With r2SCAN+rVV10, we obtain for the etch step (*Ge)(*GeH)2GeH + HCl(g) → (*Ge)(*GeH)2GeCl + H2(g) (HCl replacing H) on H-Ge(110) surface with each top Ge atom singly terminated (1.36 nm² slab model) a zero-point correction to the activation barrier (from the adsorbed state) of -0.03 eV, a zero-point correction to the transition-state energy (relative to the separated reactants) of -0.01 eV, a zero-point correction to the adsorption energy before reaction of 0.02 eV and a zero-point correction to the reaction energy (from the separated reactants to the separated products) of -0.08 eV.

With r2SCAN on HSE06 geometries, we obtain for a boron–nitrogen divacancy (V_B–V_N) in c-BN (charge -1, spin 1/2, about Cs symmetry, nucleus: N with 4 B at 1.56 to 1.59 Å, 2.44 Å from the atom with the most spin) a quadrupole coupling eQVzz/h of ¹⁴N of 0.07 MHz and a net spin on the atom (in its Voronoi cell) of 0.036 electrons.

With LAK ΔSCF on r2SCAN geometries, we obtain for an In atom (with a share of the trapped electrons; neighbours O at 2.17, 2.25, 2.26 and 2.33 Å; nearest metal In at 3.12 Å; 1.92 Å from the defect) at an O vacancy (charge 0; the missing O was bonded to 3 In; nearest metals In at 1.9 Å, In at 2.4 Å, In at 3.1 Å, In at 3.7 Å and In at 3.8 Å) in amorphous In2O3 (remark: not checked against measurements; a learned potential made the glass; the structure isn't a minimum in HSE06; it may ionize in a larger cell; includes a lasting rearrangement of the glass) a core-level In 3d binding-energy shift (relative to its element's mean in the defect-free film) of -0.46 eV.

With r2SCAN+rVV10//rev-vdW-DF2, we obtain for CH3N(CH3)CH2CH2NCH3* → CH3N(CH3)CH2CHNCH3* + H* on Ni/Si-terminated NiSi(111) (remark: not checked against measurements) a reaction energy (each species adsorbed separately) of -0.57 eV.

Calculations on TiO2:Mg (rutile, 1 Mg_Ti + 1 V_O in 12 f.u.) (lowest-energy config. found, stress = 0, SG Pm, ideal rutile axes a ≤ b) with r2SCAN+rVV10 (remark: not checked against measurements; undoped rutile TiO2 comes out much too soft; includes local shifts around the defects) yield a mean polar displacement of Ti along a of 0.002 Å, a mean polar displacement of Ti along b of 0.002 Å and a mean polar displacement of Ti along c of 0.061 Å.

With r2SCAN with HSE06 band edges, we obtain for a H-on-F substitution (H_F) in trigonal YOF (remark: the carriers may be the host's own; a charge may not be stable) a zero phonon line (hole capture at charge -1) of 6.09 eV, a relaxation energy (hole capture at charge -1) of 1.27 eV, a mean phonon energy (hole capture at charge -1) of 62 meV, a lower bound on the Huang Rhys factor (hole capture at charge -1) of 20.4, a classical barrier to nonradiative capture (hole capture at charge -1) of 4.59 eV and an emission width at 300 K (hole capture at charge -1) of 0.72 eV.

Calculations on SiF4 on Si-precovered Ir(211) (16.4 Si/nm²) (lateral cell area: 1.09 nm²) with optB88-vdW//rev-vdW-DF2 (remark: the same calculation in rev-vdW-DF2 missed its lab check on clean surfaces; the surface itself rearranges; the layer rearranges into a lower form than its reference; the layer is metastable) yield an adsorption energy (negative if bound) of -0.57 eV and a change in adsorption energy from the clean surface (positive if weaker) of -0.24 eV.

Calculations on the etch step (*O)2(*S)SiF + HF(g) + HF(g) → (*O)(*S)SiF2 + *OH + HF(g) (HF breaking the Si-O back bond, with a second HF as the proton's relay; S in place of one of the site's O neighbours) on α-cristobalite SiO2(101) with 4.9 single silanols per nm² (1.63 nm² cell) with transition-state theory on ωB97M-V//r2SCAN+rVV10 (remark: r2SCAN+rVV10 missed its lab check on barriers; a higher saddle may lie on the way) yield a log10 of the rate constant of crossing the barrier in s⁻¹ (from the adsorbed state, 25 °C) of -16.0, a log10 of the rate constant of crossing the barrier in s⁻¹ (from the adsorbed state, 250 °C) of -4.1 and a log10 of the rate constant of crossing the barrier in s⁻¹ (from the adsorbed state, 600 °C) of 2.1.

With PBEsol ΔSCF on r2SCAN+rVV10 geometries, we obtain for a Cl atom (bonded to Al and 2 Ru of the surface; one of 3 alike) of reacted SiMeCl3 (split into CH3Si (on Al and Ru) and 3 × Cl (on Al and Ru)) on clean (110) surface of RuAl (at a coverage of 1.00/nm²) (remark: not checked against measurements; other products may be lower) a core-level Cl 2p3/2 binding-energy shift (relative to Cl bonded to Si in gaseous SiMeCl3, after adding the adsorbate-free surface's work function) of -2.47 eV.

Calculations on adsorbed SiHCl3 on an unsupported MoS2 monolayer (molecular adsorbate, areal density 0.72 nm⁻²) with r2SCAN+rVV10 (remark: not checked against measurements) yield an adsorption energy (negative if bound) of -0.36 eV.

With rev-vdW-DF2, we obtain for CH3CH2CH2CH3 adsorbed on Rh(111) a zero-point energy change on adsorption of -0.05 eV, a net Bader charge on the adsorbate of 0.01 e, a work function change on adsorption (one adsorbate per 1.01 nm²) of -0.60 eV and a highest harmonic wavenumber of the adsorbate of 3007 cm-1.

With ωB97X-D3(BJ), we obtain for gaseous NbH2(SiH3)Cp2 a dipole moment of 3.93 D.